Calculated properties

1. Pd4PtCu7 (space group P-3m1, trigonal): DFT (r2SCAN) mean Bader charge (Pd) -0.22 e, mean Bader charge (Pt) -0.32 e, mean Bader charge (Cu) 0.17 e
2. Hf2VIr3 (space group R-3m, rhombohedral): DFT (r2SCAN) mean Bader charge (Hf) 1.71 e, mean Bader charge (V) 1.05 e, mean Bader charge (Ir) -1.49 e